First-principles data

## NaCd$_{4}$P$_{3}$ (R$\bar{3}$m), (11$\bar{2}$0) surface, d$_{slab}$ = 10.8 Å
r²SCAN results
EA: 4.34 eV